Simulation summary

Crystal  Space group  Theory  Result
LaPdAuAl2  P4/nmm  r2SCAN  D(E_F) with spin-orbit interaction 0.68 per eV per atom
Bi2O6Se  Ccce  GW (G₀W₀@r²SCAN)  calculated direct gap E_g^dir 4.03 eV; quasiparticle weight at the valence band maximum 0.77; QP weight at the CBM 0.83; calculated electronic band gap E_g with SOC included 3.46 eV; calculated smallest same-k valence-to-conduction gap with SOC 3.54 eV